Calculated properties

Formula; Method; Remark; Reaction energy relative to isolated adsorbed species, without coadsorbate interactions [eV]
elementary step cyclo[C(CHC)CHCHCHCH]* → cyclo[C(CC)CHCHCHCH]* + H* on the Mo(110) surface; rev-vdW-DF2; not checked against measurements; -0.19
CH2CO* dissociation to CHCO* + H* at the (10-15) surface of ruthenium; optB88-vdW//rev-vdW-DF2; not checked against measurements; -0.29